We ran Boltzmann equation in the hybrid HSE06 on Co3(C2O4)(SeO3)2 [C2/m, monoclinic] and found that its wave-like tunneling fraction of κ_L at 300 K from the Boltzmann transport equation with HSE06 is 11.16 % and its average fractional linewidth Γ/ω at T = 300 K from the HSE06 phonon BTE is 3.69 %.
We ran Boltzmann equation in the hybrid HSE06 on calcium tin oxide (CaSnO3) [R-3, rhombohedral] and found that its wave-like tunneling fraction of κ_L at 300 K from the Boltzmann transport equation with HSE06 is 2.39 %, its κ_L,max/κ_L,min (HSE06, 300 K) is 1.5, its lowest principal lattice thermal conductivity κ_lat at T = 300 K with the HSE06 hybrid functional is 9.15 W/m·K, its mean phonon Γ/ω (HSE06, 300 K) is 1.5 % and its orientationally averaged κ_ph at T = 300 K from the BTE with HSE06 force constants is 11.97 W/m·K. As measured, CaSnO3 (Pnma) has a thermal conductivity of 0.03 W/(cm K) (ceramic, 337.4 K, sample density 5.08 g/cm3, water absorption 0.57%, longitudinal heat flow).